DFT results

Calculations on HfZrPdS₆ in P1 (-1% (010) biaxial strain) with SevenNet-l3i5+D3(BJ) (machine-learned potential) yield a total energy per atom referenced to zero strain of 1.867 meV per atom and an avg. in-plane stress (+ = tension) of -1.507 GPa.
Calculations on Pd₃In₇ in Im-3m (-1.2% axial strain in the [001] direction) with DFT (r2SCAN) yield a total energy per atom referenced to zero strain of 1.058 meV per atom and a tension-positive uniaxial stress of -1.324 GPa.
Calculations on Sc₃Ni in Cmcm (-3% (001) biaxial strain) with MACE-MPA-0 (machine-learned potential) yield a total energy per atom referenced to zero strain of 9.169 meV per atom and an avg. in-plane stress (+ = tension) of -2.367 GPa.
Calculations on C₁₈H₄Cl₄As₄S₄ in P-1 (-1.5% axial strain in the [001] direction) with r2SCAN+D4 yield a total energy per atom referenced to zero strain of 0.303 meV per atom and a tension-positive uniaxial stress of -0.404 GPa.
Calculations on InVO4 in Cmcm (+3% biaxial strain in the (001) plane) with PET-MAD-S 1.6 (machine-learned potential) yield a total energy per atom referenced to zero strain of 13.44 meV per atom and an avg. in-plane stress (+ = tension) of 5.215 GPa.
With PET-OMAD-S (machine-learned potential), we obtain for hcp Ru in P6₃/mmc ([1-100]–[0001] shear strain: +1.12%) a total energy per atom referenced to zero strain of 0.915 meV per atom and a shear stress σ_s of 1.974 GPa.
With r2SCAN+D3(BJ), we obtain for ordered ZrS₀.₂Se₁.₈ in P3m1 (-1% (0001) biaxial strain) a total energy per atom referenced to zero strain of 2.281 meV per atom and an avg. in-plane stress (+ = tension) of -1.473 GPa.
With PET-OMat-S (machine-learned potential), we obtain for Co₃Ni₃GeSi₅ in Pmm2 (-1.5% (001) biaxial strain) a total energy per atom referenced to zero strain of 5.029 meV per atom and an avg. in-plane stress (+ = tension) of -4.656 GPa.
Calculations on Cd₂Hg₄S₃Se₃ in P3m1 (+3.6% (0001) biaxial strain) with Stillinger-Weber (force field) yield a total energy per atom referenced to zero strain of 22.28 meV per atom and an avg. in-plane stress (+ = tension) of 3.630 GPa.
Calculations on low-temperature monoclinic BaBiO₃ in P2₁/c (+2% (001) biaxial strain) with DFT (r2SCAN) yield a total energy per atom referenced to zero strain of 8.846 meV per atom and an avg. in-plane stress (+ = tension) of 4.468 GPa.
Calculations on MgAl₂GeO₆ in P-3m1 (-0.8% (0001) biaxial strain) with r2SCAN+D3(BJ) yield a total energy per atom referenced to zero strain of 2.026 meV per atom and an avg. in-plane stress (+ = tension) of -3.631 GPa.
Calculations on BaScRhO₆ in P-31c (-2% (0001) biaxial strain) with PET-OMat-S (machine-learned potential) yield a total energy per atom referenced to zero strain of 6.306 meV per atom and an avg. in-plane stress (+ = tension) of -3.190 GPa.
Calculations on Ga2Al5Sb7 in R3m (+2% biaxial strain in the (0001) plane) with DFT-PBEsol yield a total energy per atom referenced to zero strain of 7.974 meV per atom and an avg. in-plane stress (+ = tension) of 2.155 GPa.
With r2SCAN+D3(BJ)-ATM, we obtain for ZnGaAsS in R3m (-0.8% (0001) biaxial strain) a total energy per atom referenced to zero strain of 1.442 meV per atom and an avg. in-plane stress (+ = tension) of -1.398 GPa.
With DFT (LDA), we obtain for tetragonal AgInSe₂ (+2.4% axial strain in the [001] direction) a total energy per atom referenced to zero strain of 1.226 meV per atom and a tension-positive uniaxial stress of 0.651 GPa.
With PET-OMAD-S (machine-learned potential), we obtain for BaMnNiP₂ in I-4m2 ([001]–[100] shear strain: +4.5%) a total energy per atom referenced to zero strain of 4.627 meV per atom and a shear stress σ_s of 1.876 GPa.